Simulation summary

aqueous cleavage of the Hf-O bond of Hf(OH)3-OAl(OH)2(H2O) (a cluster model of doped or mixed HfO2) by H2O2 (keeping its O-O bond), pathway with the entering group first bound to the metal, at 1 M etchant with 3 more explicit waters; ωB97M-V/C-PCM//B3LYP-D4 (remark: this method missed its lab check; includes the metal's uptake of water; the metal may hold too few waters; forms with a further bridge, which can be much lower, were left out); Gibbs energy of the third intermediate relative to the separated reactants (with the bond whole and a new group other than water on the metal, 25 °C) -108.5 kJ/mol; Gibbs energy of the fourth transition state relative to the separated reactants (Hf-O breaks, 25 °C) -49.5 kJ/mol; Gibbs energy of the product complex relative to the separated reactants (25 °C) -79.7 kJ/mol